## bixbyite indium oxide, O monovacancy (V(O)), charge +1, spin 1/2, about C1 symmetry, nucleus: In with 5 O at 2.10 to 2.18 Å, 4.12 Å from the atom with the most spin
HSE results
remark: probably depends on the cell's size; the isotropic part lacks core polarization
¹¹⁵In hyperfine A-tensor eigenvalue with the smallest absolute value: 419 MHz
intermediate-magnitude principal value of the ¹¹⁵In hyperfine tensor: 420 MHz
¹¹⁵In HFC tensor principal value of greatest magnitude: 447 MHz

## IGZO (InGaZnO₄) (P2/m, monoclinic), N–Ga complex (N(O)–Ga(Zn)), Ga and Zn ordered in rows, charge +1, spin 1/2, on the O site with 2 Ga and 2 Zn at a mean 2.03 Å, about Cs symmetry, nucleus: In with 6 O at 2.14 to 2.22 Å, 3.22 Å from the atom with the most spin
HSE results
remark: the isotropic part lacks core polarization
¹¹⁵In hyperfine A-tensor eigenvalue with the smallest absolute value: -21.7 MHz
intermediate-magnitude principal value of the ¹¹⁵In hyperfine tensor: -21.8 MHz
¹¹⁵In HFC tensor principal value of greatest magnitude: -22.8 MHz